When the V_Hg^0 defect (site 2 of 2) in In2Hg5Te8 in I-4m2, #119 (vs. pure elements, 30 atoms/cell) is calculated with revPBE+D3 (remark: doubtful: it includes the strain energy of another functional's geometry), the energy of formation is 0.93 eV.